marcasite iron ditelluride by r2SCAN+rVV10 → ΔHf -0.1 eV per atom [observed: formation enthalpy -17.2 kcal/mol (298 K)]
NdPd2Sn (Pnma), no spin by r2SCAN+rVV10 → D_calc 9.67 g/cm3, total DOS at the Fermi energy 0.508 per eV per atom